Simulation summary

Q: What does r2SCAN meta-GGA give for Au2CuAl (P4/mmm)?
A: The reflectivity (450 nm) is 56 %, the reflectivity (550 nm) is 56 %, the reflectivity (633 nm) is 63 % and the reflectivity (650 nm) is 66 %.